When ligand loss from adsorbed Ru(cyclo[CCHCHCHCHCH])(chd) to give Ru(chd)* and cyclo[CCHCHCHCHCH]* on Ru(0001) (chd: 1,3-cyclohexadiene) is calculated with optB88-vdW//rev-vdW-DF2 (remark: this method puts whole depositions too far uphill), the ΔE of reaction with adsorbates at infinite separation is 0.27 eV.
When adsorbed H₂ + adsorbed I → adsorbed HI + adsorbed H over Mo(111) is calculated with optB88-vdW//rev-vdW-DF2 (remark: not checked against measurements), the ΔE of reaction with adsorbates at infinite separation is 1.57 eV.